Computed values

Ba2Cu3O4F2 (space group I4/mmm) / r2SCAN / magnetic moment 0.1 μB/atom
Ce2BiON (space group I-4m2) / r2SCAN / magnetic moment 0.0 μB/atom